Computed values

| compound | space group | method | result |
|---|---|---|---|
| C14H10O6U | C2/m | r2SCAN+rVV10 | me* (DOS) 22 m0; Nc at 300 K 2.6e+21 per cm³; gap to the next-higher conduction band 0.00 eV; hole eff. mass 3.2 m0; effective hole mass for density of states calculations 7.0 m0; valence-band effective DOS at 300 K 4.6e+20 per cm³ |
| ScMg | Pmmn | r²SCAN | paramagnetic Curie temperature θp 48 K |
| Li3MnSbO6 | C2 | r2SCAN+U | size of the spin moment per manganese atom with spin-orbit interaction included 2.63 μ_B |
| BiTiNbO6 | P1 | HSE | theoretical VBM–CBM gap 3.73 eV |
| Ti4Rh5In | P4/mmm | r²SCAN | maximum ρλ over the transport axes 12.7 ×10⁻¹⁶ Ω m² |
| CaNi6As4 | P-6m2 | r²SCAN | E_f -0.43 eV atom⁻¹ |
| ScTi2Co2 | I4/mmm | r²SCAN | ε2 at 3 eV excluding the intraband (Drude) term 18; ε2 at 5 eV excluding the intraband (Drude) term 8.7 |
| ScRuPtAl | Pmmm | r²SCAN | D(EF) 0.18 per eV per atom |
| Cs2HfSe3 | Cmcm | r2SCAN+rVV10 shifted to the HSE06 gap | refractive index n along [100] at λ = 589 nm 2.23; refractive index nb at 589 nm 2.26; index of refraction along c at a wavelength of 589 nm 2.68 |
| LaZnGeF | P4/nmm | r²SCAN | number of 4s electrons per germanium atom in filled states 1.5; germanium 4s band centre (filled states only, Fermi level at zero) -8.79 eV; number of 4p electrons per germanium atom in filled states 3.6; germanium 4p band centre (filled states only, Fermi level at zero) -2.67 eV; number of 2p electrons per fluorine atom in filled states 5.5; fluorine 2p band centre (filled states only, Fermi level at zero) -7.53 eV |
| Sc2PtS | Cmcm | r²SCAN | plasma energy 3.87 eV; RMS Fermi velocity 4.67 ×10⁵ m/s; product of electrical resistivity ρ and carrier mean free path λ 17.2 ×10⁻¹⁶ Ω m²; lowest plasma frequency ωp 1.71 eV; maximum Drude plasma frequency 4.69 eV; ρ0λ along the best axis 12.3 ×10⁻¹⁶ Ω m² |
| Rb3Pb2SnCl9 | P-3m1 | r2SCAN+rVV10 | effective mass of electrons in the (001) plane 0.38 m0; effective mass of electrons along the crystallographic c axis 0.36 m0 |
| CaAuGa4 | Cmcm | r²SCAN | ε′(633 nm) -13; ε″(633 nm) 29 |
| TlNiTeO6 | P42nm | r2SCAN+U | me* (DOS) 7.9 m0; Nc at 300 K 5.6e+20 per cm³; energy distance to the next-lowest conduction band with the same spin orientation 0.00 eV; hole eff. mass 3.5 m0; effective hole mass for density of states calculations 3.0 m0; valence-band effective DOS at 300 K 1.3e+20 per cm³ |
| Fr2U3Se8 | C2/m | r2SCAN+rVV10 | magnetic polarization J 0.046 T |
| Pr2Co2Al | C2/c | r²SCAN | maximum ρλ over the transport axes 42.3 ×10⁻¹⁶ Ω m² |
| Y5In | Cmmm | r²SCAN | electron population outside the atomic regions per formula unit 0.48 |
| Mg4Pt3Au | R-3m | r²SCAN | platinum 5d density of states at the Fermi energy per eV per platinum atom 0.26; gold 5d density of states at the Fermi energy per eV per gold atom 0.076 |
| PbLa2Br8 | C2/m | r2SCAN+rVV10 shifted to the HSE06 gap | threshold energy for direct absorption of 1 per micrometer 3.99 eV; theoretical absorption onset relative to the band gap 0.28 eV; threshold energy for direct absorption of 10 per micrometer 4.16 eV; direct optical absorption coefficient α at λ = 589 nm 0.00 per μm; η_max of an ideal 0.5 μm thick solar cell (direct transitions only) 0.1 % |
| ScNbP | Pnma | r²SCAN | bare Drude plasma energy 2.90 eV; lowest bare plasma energy over all polarisations 2.25 eV; energy of the lowest-lying plasmon 18.85 eV; absorptance averaged over the solar spectrum in the opaque limit 48 %; daylight transmission at 10 nm thickness 23 %; bandwidth of hyperbolic dispersion 0.00 eV |
| RbSrSnSe3 | Cmcm | r2SCAN+rVV10 | number of 4p electrons per rubidium atom in filled states 6.0; rubidium 4p band centre (filled states only, Fermi level at zero) -11.75 eV; number of 5s electrons per tin atom in filled states 1.5; tin 5s band centre (filled states only, Fermi level at zero) -7.72 eV; number of 5p electrons per tin atom in filled states 2.2; number of 4p electrons per selenium atom in filled states 4.9 |
| KNa2PSe4 | P-421c | r2SCAN+rVV10 | me* (DOS) 0.60 m0; Nc at 300 K 1.2e+19 per cm³; gap to the next-higher conduction band 0.98 eV; hole eff. mass 1.7 m0; effective hole mass for density of states calculations 1.6 m0; valence-band effective DOS at 300 K 5.1e+19 per cm³ |
| NaBeZnAs2 | C2/m | r²SCAN | average QTAIM charge of Na 0.84 e; average QTAIM charge of Be 1.55 e; average QTAIM charge of Zn 0.47 e; average QTAIM charge of As -1.43 e |
| Ba2EuNpO6 | P-1 | r2SCAN+U | number of 5p electrons per barium atom in filled states 5.9; barium 5p band centre (filled states only, Fermi level at zero) -13.11 eV; number of 5d electrons per europium atom in filled states 1.1; europium 5d band centre (filled states only, Fermi level at zero) -4.35 eV; number of 4f electrons per europium atom in filled states 6.5; europium 4f band centre (filled states only, Fermi level at zero) -0.73 eV |
| Ni21Sn2B6 | Fm-3m | r²SCAN | magnetic moment per atom 0.05 μ_B/atom |
| Tb4N2Se3 | C2/m | r²SCAN | average QTAIM charge of Tb 1.90 e; average QTAIM charge of N -1.78 e; average QTAIM charge of Se -1.35 e |
| MnPd2 | C2/m | r²SCAN | elastic stiffness C46 -6.9 GPa |
| SrCa2PdN | P4/mmm | r²SCAN | strontium 4d density of states at the Fermi energy per eV per strontium atom 0.48; calcium 3d density of states at the Fermi energy per eV per calcium atom 0.31; palladium 4d density of states at the Fermi energy per eV per palladium atom 0.058; nitrogen 2p density of states at the Fermi energy per eV per nitrogen atom 0.14 |
| C5H4AgF3N2O3S | C2/c | r2SCAN+rVV10 shifted to the HSE06 gap | n∞ 1.67; electronic part of the relative permittivity (εel) 2.79; refractive index at 589 nm 1.70; birefringence in the long-wavelength limit 0.174; birefringence (λ = 589 nm) 0.194; Vd 30 |
| InAl2SnS6 | C2/c | r²SCAN | maximum ρλ over the transport axes 288 ×10⁻¹⁶ Ω m² |
| MnRhAs | P-62m | r²SCAN | mean interband ε″ (800–2500 nm) 34 |
| PuBr2Cl6 | C2/c | r2SCAN+rVV10 | VBM offset between the two spin channels 0.00 eV; energy of the other spin channel's band edge above the conduction band minimum 1.12 eV |